DFT results

Task: estimate the HSE06 result for cubic HfNi4Au in #216.
Answer: Poisson's ratio (Voigt–Reuss–Hill average) 0.297, longitudinal wave speed c_L in a polycrystal 5.006 km s⁻¹, v_t (polycrystal) 2.690 km s⁻¹ and elastic Debye temperature θ_D 381.8 K